First-principles data

| formula | system | functional | remark | result |
|---|---|---|---|---|
| bare W(110) slab | C atom (bonded to 3 H and N; one of 8 alike) of intact adsorbed Ti(NMe2)4, adsorption density 0.88 nm⁻² | r2SCAN on r2SCAN+rVV10 geometries | at best metastable, as a reacted form is lower; the hole is probably overscreened in this small cell; a charge-transfer final state, so the main line may lie higher | Bader charge on C in the core-hole state, including the charge of the hole -0.77 e; core-hole-induced increase in the adsorbate's Bader electron count (overestimates CT) 0.74 |
| gaseous RuBr2(CO)3 | name: dibromotricarbonylruthenium | binary-encounter-Bethe (BEB) theory on G0W0 levels//ωB97X-D3(BJ) | not checked against measurements | maximum total ionisation cross section by electron impact 22.8 Å²; incident electron energy at maximum ionization cross section 74 eV |
| a-GaZnO (Ga:Zn = 1:5) | Zn atom (bonded to 4 O; 2.37 Å from the defect) at interstitial H (charge -1; as a hydroxyl; nearest metals Zn at 2.4 Å, Zn at 2.4 Å, Zn at 2.5 Å, Ga at 2.6 Å and Zn at 2.8 Å) | r2SCAN | such values missed their lab check; a learned potential made the glass; metals trap two of the electrons, and in HSE06 such forms are almost never as stable as charge +1 | ⁶⁷Zn C_Q 29.8 MHz; EFG asymmetry parameter η 0.47 |
| a-InZnO (In:Zn = 2:1) | O atom (bonded to 1 In and 3 Zn; 3.19 Å from the defect) at interstitial H (charge -1; as a hydroxyl; nearest metals In at 2.4 Å, In at 2.6 Å, Zn at 2.7 Å, Zn at 2.7 Å and In at 2.8 Å) | LAK on r2SCAN geometries | such values missed their lab check; a learned potential made the glass; it may ionize in a larger cell; metals trap two of the electrons, and in HSE06 such forms are almost never as stable as charge +1 | nuclear quadrupole coupling constant C_Q of ¹⁷O 1.36 MHz |
| Si vacancy with added 3 H near the interface of Si₂N₂O on Si(001) | located in Si, interface 1 at a distance of 3.5 Å | HISS | one site in one model; one charge is only metastable; an unsure charge correction; the same calculation in HSE06 missed its lab check | (+3/+2) charge transition level above the Si VBM -0.15 eV |
| Si₀.₅Ge₀.₅(100) with all dimers as OH–Si–Ge–H, alternating in orientation along the row | surface Si atom (bonded to O and Ge, and to 2 F of the adsorbate; 0.4 Å below the adsorbate-free surface's top heavy atom) beside reacted F2 (split into 2 × F (on Si)), adsorption density 0.82 nm⁻² | r2SCAN on r2SCAN+rVV10 geometries | one random arrangement of the alloy; other products may be lower | Bader charge on Si in the ground state 2.53 e; Bader charge on Si in the core-hole state, including the charge of the hole 2.42 e |
| GaAs (111)A (clean, 2x2 reconstruction) | reaction H2O(g) → OH* + H* (dissociative adsorption; OH goes to the Ga atom and H to the As atom) at two bonded surface atoms (bare Ga and bare As), lateral cell area of 1.66 nm² | rev-vdW-DF2//r2SCAN+rVV10 | not checked against measurements | adsorption energy before reaction (negative if bound) -0.38 eV; E_rxn (product vs. separated reactants) 0.00 eV |
| NF₃ on a GaN(0001) slab with OH on three out of four top Ga atoms and H₂O on the others | associative (non-dissociative) adsorption at 0.95 nm⁻² | r2SCAN+rVV10 | the slab has an unscreened polarization field; the surface is metastable, as it has a lower form; at best metastable, as a reacted form is lower in r2SCAN+rVV10 | d_min(H···N) for O-H···N hydrogen bonds donated by the surface 2.20 Å; largest F-N bond length change upon adsorption -0.004 Å |
| surface reaction CH₂CH* + O* ⟶ C₂H₂* + OH* on the Rh(100) slab | - | rev-vdW-DF2 | not checked against measurements | energy of reaction with all species adsorbed separately -0.63 eV |
| homogeneous gas-phase protolytic reaction between Ta(CH₃)(OH)₂Cl₂ and H₂O producing Ta(OH)₃Cl₂ and CH₄ | - | ωB97X-D3(BJ) | - | r(Ta–C) of the reacting bond in the first reactant 2.12 Å; MBO(Ta–C) for the reacting bond in the first reactant 1.12; Hirshfeld partial charge on the Ta atom of the first reactant 0.73 e; d(H–O) of the reacting bond in the second reactant 0.96 Å; H–O Mayer bond order in the second reactant (reacting bond) 1.00 |
| monoclinic Ga₂O₃ | Sn_Ga-Li_Ga, ground-state configuration in each charge state | HSEsol | the supercell may bias an open shell's anisotropy; not checked against measurements | P_min (q = 0), lowest principal value of the elastic dipole tensor P_ij (P > 0 for expansion) 7.1 eV; median of the three elastic dipole tensor eigenvalues for the defect with charge 0 (positive when the crystal tends to expand) 10.3 eV; highest principal component of the elastic dipole tensor, P_max (charge state 0, positive for expansion of the host) 11.6 eV |
| MgCl₂ on PtSe₂ (antiparallel heterobilayer, AbC BaC stacking) | site order bottom to top, uppercase = anion, coherently strained layers | rev-vdW-DF2 | not checked against measurements | valence band edge referenced to the upper vacuum level -5.629 eV; conduction band edge with respect to the vacuum level above the slab -4.348 eV |
| Si(110):H (1 H per top Si) | etch step (*Si)(*SiH)2SiCl + HF(g) → (*Si)(*SiH)SiClF + *SiH2 (HF breaking the Si-Si chain bond), 1.25 nm² slab model | HSE06-D3(BJ)//r2SCAN+rVV10 with a ωB97M-V cluster correction | not checked against measurements | reactant adsorption energy (negative if bound) -0.21 eV; energy of reaction (infinitely separated reactants to product) 0.14 eV |
| monoclinic HfO₂ | Ti_Hf-F_O, O site with Hf coordination number 3 and average bond distance 2.08 Å, supercell moment 0 μB for charge +1, 1 μB for charge 0, metastable atomic arrangement for charge 0 | r2SCAN | such barriers missed their lab check, and real ones can be far lower | Marcus electron-capture barrier, q = +1 0.12 eV |
| Sn solute at the Σ13 (314̄0)/[0001] symmetrical tilt grain boundary of hcp Ru | 1 solute atom per 0.83 nm² | r2SCAN | not checked against measurements; the host has moments that may be an artifact | free-surface segregation energy, ΔE_seg^FS, relative to substitutional solute in bulk Ru, with the solute where cleavage leaves it (negative = segregation favored) -2.49 eV |
| unsupported orthorhombic GeO₂(001) film (α-PbO₂ type, Pbcn, 10 cation layers) | indexing cell: 4.3 × 5.3 × 4.8 Å, adsorbates: none | PBEsol on r2SCAN+rVV10 geometries | not checked against measurements | surface energy (mean of both faces) 1.23 J m⁻² |